Calculated properties

formula & symmetry & case & theory & remark & result \\
\hline
Ba$_2$SbCl & R-3m & - & PBE0@PBE & - & calculated minimum direct band gap 2.182 eV \\
Mg$_3$CdO$_4$ & Imm2 & constrained to the Mg$_3$ZnO$_4$ lattice & SCAN & - & calculated band-gap energy 2.55 eV \\
Cs2NaInBr4 & P2/m & - & DFT (r2SCAN) & - & atomic volume 39.5 Å³ per atom \\
CaLaRhCu & Amm2 & - & DFT-PBEsol & - & lowest optical phonon frequency at Γ (imaginary shown as negative) 78.87 cm-1 \\
W$_5$Cr & P4/mmm & - & DFT (r2SCAN) & - & electronic density of states near the Fermi level (within about 0.2 eV) 0.469 states/eV per atom \\
CaNi$_4$O$_8$ & R-3m & -1.5% strain along [0001], no Poisson relaxation & PET-OMat-S (machine-learned potential) & without LO-TO splitting & maximum zone-center phonon frequency (no LO-TO splitting) 622 cm-1 \\
Ga$_4$AsP$_2$Sb & I-4 & - & AM05 & - & reciprocal of the direction-averaged inverse hole effective mass 0.143 m_0; mixing energy relative to Ga$_4$P$_3$Sb and Ga$_4$As$_3$Sb in the I-42m structure -2.705 meV per atom \\
GeBiTe$_3$ & R-3 & +1.5% [1-100] uniaxial strain & HSE06+D3(BJ) & without LO-TO splitting & maximum zone-center phonon frequency (no LO-TO splitting) 301 cm-1 \\
CrSbF$_6$ & R-3 & applied [1-100]–[0001] shear of +3% & hybrid DFT (HSE06) & - & maximum local spin moment 2.595 μ_B; elastic strain energy 1.338 meV per atom; shear stress σ$_s$ 0.928 GPa \\
tetragonal LaVO4 & I41/amd & - & DFT-PBEsol & - & second-order elastic constant C$_{44}$ 34.36 GPa; frequency of the highest optical mode at Γ in the computed cell 869.0 cm-1; ν$_{VRH}$ 0.364; longitudinal wave speed c$_L$ in a polycrystal 5.884 km s⁻¹; isotropic aggregate V$_S$ 2.721 km s⁻¹; Debye temperature from elastic wave velocities 370.6 K \\
Hf3Zr2TiAu3Cu3 & Cmm2 & - & DFT-PBEsol & doubtful: it relaxed to a cell whose proportions differ from the given one's by over 8% & atomic volume 17.4 Å³ per atom \\
Li$_2$MgSnS$_4$ & P2/m & - & hybrid DFT (HSE06) & - & electron effective mass m* 0.42 m_0 \\
NbSi$_2$C$_3$ & P6$_3$mc & - & MACE-MPA-0 (machine-learned potential) & - & atomic volume 11.8 Å³ per atom \\
RbPBr$_6$ & C2/m & under biaxial strain of +3% in the (001) plane & DFT-PBEsol & without LO-TO splitting & maximum zone-center phonon frequency (no LO-TO splitting) 345 cm-1 \\
Si$_2$SnGe & Cc & +1% [001] uniaxial strain & DFT (r2SCAN) & - & atomic volume 24.1 Å³ per atom \\
RhClIBr & C2 & - & r2SCAN+D3(BJ)-ATM & - & ΔH$_f$ -0.76 eV per atom \\
Y2CuTe & R3m & on the lattice of Y2PdTe & DFT-PBEsol & - & phonon-limited basal-plane resistivity at room temperature 95.23 μΩ·cm; e-ph resistivity at room temperature (I ∥ c) 89.89 μΩ·cm; λ$_{ep}$ 0.711; conduction-electron mean free path at room temperature 2.325 nm \\
MgSn$_3$O$_4$ & Pmm2 & - & r2SCAN+rVV10 & - & reciprocal of the direction-averaged inverse hole effective mass 0.574 m_0 \\
Ga6N2P2SbAs & P1 & - & DFT-PBEsol & without LO-TO splitting & maximum zone-center phonon frequency (no LO-TO splitting) 582 cm-1 \\
CsAg$_2$RhF$_6$ & R-3 & +0.8% [11-20] uniaxial strain & rev-vdW-DF2 & - & atomic volume 17.9 Å³ per atom \\
W$_8$NbMo & P-1 & under biaxial strain of -3% in the (001) plane & DFT-PBEsol & - & lowest optical phonon frequency at Γ (imaginary shown as negative) 139.0 cm-1 \\
VGeSb & I4mm & - & DFT (LDA) & - & ΔH$_f$ -0.07 eV per atom \\
Ta$_3$W$_2$Mo & Cmm2 & - & DFT (LDA) & - & electronic density of states near the Fermi level (within about 0.2 eV) 0.659 states/eV per atom \\
LaYSb$_2$B$_2$N$_2$ & P4mm & - & hybrid DFT (HSE06) & doubtful: it includes the strain energy of another functional's geometry & ΔH$_f$ -0.39 eV per atom \\